DFT results

r²SCAN+rVV10 gives vanadium-site cadmium (Cd_V) in A15 PdV3 (1 in 24) a near-Fermi-level density of states (DOS, window half-width ≈ 0.4 eV) of 1.132 states/eV per atom.